Calculated properties

* Al-doped zinc-blende Ga0.75Sc0.25N (8.33% of cations replaced), stress-free, Ga32Sc12Al4N48 SQS supercell, one configuration: HSE06 on r2SCAN+rVV10 geometries (remark: this method missed its lab check) calculated band gap (counting any defect levels) 3.76 eV
* GeO2 on Ge(110), Ge atom (bonded to 4 O at 1.73 to 1.75 Å; 1.2 Å into the amorphous GeO2 from the interface) in a stack: r2SCAN ΔSCF on HSE06 geometries (remark: atoms' shifts narrowly missed their lab check; one small model of the interface; includes this model's interface dipole) core-level Ge 2p binding-energy shift (relative to the mean line inside the Ge) 1.77 eV